Calculated properties

| compound | symmetry | system | method | work function [eV] |
|---|---|---|---|---|
| Pd3Ge | I4/mcm, #140 | (101) facet | r2SCAN+rVV10 | 4.92 |
| Pt8Hf | I4/mmm, #139 | (411) facet | r2SCAN+rVV10 | 5.27 |
| Ga6Co5 | Immm, #71 | (112) facet | r²SCAN | 4.45 |
| EuGe2-type CaSi2 | P-3m1 | (11-22) surface | r²SCAN | 3.44 |
| AuCa3 | Pnma, #62 | (021) facet | r2SCAN+rVV10 | 2.92 |
| BaPtZn2 | Cmcm | (001) surface | r²SCAN | 3.42 |
| Sr9Sn3N2 | P-3m1 | (0001) surface | r²SCAN | 3.30 |
| Mn4FeGe3 | P-31m | (11-22) surface | r²SCAN | 4.32 |
| YZrB4 | P6/mmm | (10-12) surface | r²SCAN | 3.51 |
| CoAl6 | Cmcm | (101) surface, no spin | PBEsol | 4.25 |
| Hf2CS MAX phase | - | (0001) facet | r²SCAN | 5.19 |
| Ga2Sm2Te | R-3m, #166 | (10-17) facet | r2SCAN+rVV10 | 3.44 |